Simulation summary

RPBE at r2SCAN's lattice run on α-Al2O3 in R-3c, P on O's site, charge +1, C1 symmetry finished: bond length P-O (at the defect) = 1.874 Å